compound  system  method  remark  50 eV total electron ionisation (EI) cross-section [Å²]  70 eV total electron ionisation (EI) cross-section [Å²]  100 eV total electron ionisation (EI) cross-section [Å²]  200 eV total electron ionisation (EI) cross-section [Å²]  500 eV total electron ionisation (EI) cross-section [Å²]  1000 eV total electron ionisation (EI) cross-section [Å²]
gaseous Co(vtms)(CO)2(NO)  name: dicarbonyl(nitrosyl)(vinyltrimethylsilane)cobalt  binary-encounter-Bethe (BEB) theory on Hartree-Fock orbitals with an ωB97M-V threshold  not checked against measurements; its ionization threshold is unsure; spin-contaminated  22.7  25.1  25.3  21.3  13.2  8.16
gaseous W(CO)(PH3)  name: carbonyl(phosphine)tungsten  binary-encounter-Bethe (BEB) theory on G0W0 levels//ωB97X-D3(BJ)  not checked against measurements  16.9  17.1  16.1  12.3  7.09  4.26
gaseous V(NHMe)4  name: tetrakis(methylamido)vanadium  binary-encounter-Bethe (BEB) theory on Hartree-Fock orbitals with an ωB97M-V threshold  not checked against measurements  22.7  24.3  24.0  19.4  11.6  7.08
gaseous MgCp2(NH3)  name: amminebis(cyclopentadienyl)magnesium  binary-encounter-Bethe (BEB) theory on Hartree-Fock orbitals with an ωB97M-V threshold  not checked against measurements  27.2  28.3  27.2  21.3  12.3  7.43